[B2GP-PLYP-D3(BJ)//ωB97X-D3(BJ)] gas-phase ion-pair formation e⁻ + HfH(NMe2)2 → Hf(NMe2)2⁺ + H⁻ + e⁻ (remark: not checked against measurements): thermochemical threshold at 0 K = 8.11 eV
[HSE06 on r2SCAN+rVV10 geometries] zinc-blende AlN doped with 18.8% Zn on the cation sublattice and compensated by 6.25% vacancies on the N sublattice, stress-free, Al39Zn9N45 SQS supercell, one configuration (remark: this method missed its lab check): calculated band gap (counting any defect levels) = 2.15 eV
[ωB97X-D3(BJ)] transition state of the gas-phase reaction Hf(CH3O)3Cp + SiH(NH2)3 → HfH(CH3O)2Cp + Si(NH2)3(OCH3), singlet path; second reactant: a molecular model of a hydride on nitride; surface modeled: silicon nitride (remark: another of the model's groups binds in the highest saddle, which may lie too low): d(Hf–O) of the breaking bond = 2.28 Å, MBO of the breaking Hf–O bond = 0.37, d(Si–H) of the breaking bond = 1.62 Å, MBO of the breaking Si–H bond = 0.63, r(Hf–H) for the bond being formed = 2.10 Å, BO_Mayer(Hf–H) of the forming bond = 0.31
[B2GP-PLYP-D3(BJ)//ωB97X-D3(BJ)] reaction Ru(CO)5(g) + e⁻ → Ru(CO)4⁻(g) + CO⁺(g) + e⁻ (remark: not checked against measurements): thermochemical threshold at 0 K = 13.49 eV
[RPBE//r2SCAN+rVV10] amorphous Al2O3 (7.2 F nm⁻²), reaction Al(C2H5)* + 2 F* → Al vacancy + AlF2(C2H5)(g) at a top Al atom (originally bonded to 2 O and 2 F), simulation cell with a 1.11 nm² cross-section parallel to the surface (remark: not checked against measurements; one patch of a glass that a learned potential made; the surface is metastable, as it has a lower form): energy change on desorption of the etch product = 1.44 eV
[ωB97M-V//ωB97X-D3(BJ)] SiHF2I⁻(g) → SiHFI⁻(g) + F(g) (remark: not checked against measurements): reaction energy for dissociation at 0 K = 4.66 eV
[rev-vdW-DF2 on r2SCAN+rVV10 geometries] single Cu atom on freestanding pristine monolayer MoTe2 in the 1H phase (remark: not checked against measurements): cross-layer diffusion barrier from the global-minimum site = 0.94 eV
[r2SCAN-D4//ωB97X-D3(BJ)] the gas-phase dissociative ionization e⁻ + InMe(NMe2) → InMe⁺ + NMe2 + 2 e⁻ (remark: not checked against measurements): thermochemical threshold at 0 K = 8.31 eV
[ωB97M-V/C-PCM//B3LYP-D4] Si-N bond breaking by aqueous NH4⁺/HF2⁻ etchant in the Si nitride model cluster SiF3-NHSiH3, extra explicit H2O: 3, etchant: 1 mol/L, preassociated, mechanism: associative (remark: this method missed its lab check; the change with temperature is unreliable; rough, as its top isn't a saddle; ωB97M-V's Si-N barriers are far below those from measured etch rates): base-10 logarithm of the per-bond Eyring rate in s⁻¹ at 80 °C and a pre-associated etchant concentration of 1 mol L⁻¹ = 6.4
[r2SCAN+rVV10] tetragonal ZrO2 (P42/nmc), in-plane lattice fixed to the polar phase's (111) plane at +2% biaxial strain, most stable orientation of this phase: volume/cation = 34.27 Å^3, σ∥ (mean in-plane stress, tensile positive) = 4.4 GPa
[HISS] near-interfacial V_O defect with one N atom added, a-SiO2 on a-InGaZnO4, model #2, depth in a-SiO2 = 0.4 Å, relative to interface 1 (remark: one site in one model; includes a wider rearrangement of the stack; not checked against measurements): passivation energy with respect to molecular N2 for EF at midgap of amorphous InGaZnO4 (exothermic < 0) = 1.40 eV, reaction energy of passivation by NH3 with release of 3/2 H2, Fermi level at midgap of amorphous InGaZnO4 (negative = exothermic) = 2.63 eV
[r2SCAN] underdense amorphous InGaZnO4 of density 5.53 g/cm³, In atom (with a share of the trapped electrons; neighbours O at 2.18, 2.19, 2.20 and 2.22 Å; nearest metal In at 2.85 Å; 2.13 Å from the defect) at an O vacancy holding one H (charge -1; as H on metal; the missing O was bonded to 2 In and 1 Ga; nearest metals In at 1.9 Å, Ga at 1.9 Å, In at 2.1 Å, Zn at 3.9 Å and Zn at 3.9 Å) (remark: a learned potential made the glass; metals trap two of the electrons, and in HSE06 such forms are almost never as stable as charge +1): defect-induced increase in the s-electron population of the atom's sphere = 0.11
[RPBE//rev-vdW-DF2] Ti(N(CH3)2) adsorbed on Si-terminated C49-TiSi2(021) (axes a < c < b) (remark: the same calculation in rev-vdW-DF2 missed its lab check): E_f (vs. Ti(s), CH4(g), NH3(g), H2(g)) = 0.74 eV
[HSE06 on r2SCAN geometries] amorphous gallium-zinc oxide (2:1 Ga:Zn), O atom (bonded to 2 Ga and 1 Zn; 2.74 Å from the defect) at an O vacancy holding one H (charge +1; as H on metal; the missing O was bonded to 2 Ga and 1 Zn; nearest metals Ga at 1.8 Å, Zn at 2.0 Å, Ga at 2.5 Å, Zn at 3.1 Å and Ga at 3.3 Å) (remark: such values missed their lab check; a learned potential made the glass): NQCC C_Q for ¹⁷O = 4.94 MHz
[CCSD(T)//PBE0-D3(BJ)] gas-phase reaction SnMeCl3 → SnCl3 + Me: bond dissociation enthalpy, ΔH_298 = 289.2 kJ/mol
[r2SCAN] Si4O5N2 on (001) silicon, Si dangling bond (backed by three Si, a model of the Pb1 centre) near the interface, 1.1 angstroms inside the silicon from interface 2 (remark: one site in one model; shallow levels aren't counted): most stable charge state over the full Si bandgap = 0.00 e
[ωB97X-D3(BJ)] gaseous TiHCl, name: chlorohydridotitanium: charge on the Ti atom from Hirshfeld population analysis (HPA) = 0.47 e, charge on the H atom from Hirshfeld population analysis (HPA) = -0.21 e, charge on the Cl atom from Hirshfeld population analysis (HPA) = -0.27 e, integrated spin density on the Ti atom (Hirshfeld partitioning) = 1.98, integrated spin density on the H atom (Hirshfeld partitioning) = 0.00, integrated spin density on the Cl atom (Hirshfeld partitioning) = 0.02
[ωB97M-V//PBE0-D3(BJ)] gas-phase reaction Ni(iPr-fmd)2 → Ni(iPr-fmd) + iPr-fmd, iPr-fmd: N,N'-diisopropylformamidinato (remark: not checked against measurements; a ground state's spin is unsure): bond dissociation enthalpy, ΔH_298 = 335.8 kJ/mol, ΔG (298 K, 1 bar) = 266 kJ/mol, ΔG (500 K, 1 bar) = 217 kJ/mol, ΔG (700 K, 1 bar) = 169 kJ/mol
[ωB97M-V//ωB97X-D3(BJ)] the gas-phase dissociative ionization e⁻ + SiMe2Cl → SiMeCl + CH3⁺ + 2 e⁻ (remark: not checked against measurements): thermochemical threshold at 0 K = 12.01 eV
[B2GP-PLYP-D3(BJ)//ωB97X-D3(BJ)] the gas-phase dissociation CrO2Cl → CrO2 + Cl (remark: not checked against measurements; the double hybrid and the other functionals disagree; spin-contaminated): bond strength (BDE, 0 K) = 2.08 eV
[RPBE//rev-vdW-DF2] conversion of an adsorbed C5 ring to adsorbed CCCCC on Ir(111), ring-C5: a ring of bare carbon atoms (remark: not checked against measurements): ΔE_rxn (species adsorbed separately) = -1.44 eV
[r2SCAN on HSE06 geometries] α-quartz SiO2, Si vacancy, charge -1, spin 1/2, about C1 symmetry, nucleus: O with 1 O at 1.44 Å and 1 Si at 1.64 Å, 2.62 Å from the atom with the most spin (remark: this charge is never the stable one; in a test radical the isotropic part was over 25% off the all-electron value): ¹⁷O isotropic hyperfine coupling constant = -29.7 MHz, ¹⁷O dipolar hyperfine coupling T (A∥ = a_iso + 2T) = -15.7 MHz
[rev-vdW-DF2] the reaction NH3* → NH2* + H* on Mo(321) precovered with 9.0 C per nm², 1.11 nm² cell (remark: the surface itself rearranges; the search may have missed a lower arrangement of the layer; may include a further rebuilding of the surface): breaking N-H bond distance at the TS = 1.34 Å, absolute value of the transition-state imaginary frequency, frozen slab = 1253 1/cm, net Bader charge on the adsorbate in the activated complex = -0.29 e, change in forward activation energy on including zero-point energy = -0.18 eV
[r2SCAN+rVV10//rev-vdW-DF2] SiH2SiH2 adsorbed on Si-terminated HfSi(210) (axes b < c < a) (remark: the same calculation in rev-vdW-DF2 missed its lab check): ΔEf [SiH4(g)/H2(g) reference] = -1.81 eV